Simulation summary

With r2SCAN, we obtain for an O atom (bonded to 2 In and 1 Ga at 1.89 to 2.21 Å) in InGaZnO<sub>4</sub> in a low-density amorphous state at 5.24 g/cm³ (sample 2, generated by quenching, no defect introduced) (remark: such values missed their lab check; a learned potential made the glass) a quadrupole coupling C_Q of ¹⁷O of 6.34 MHz and a field-gradient asymmetry η of 0.24.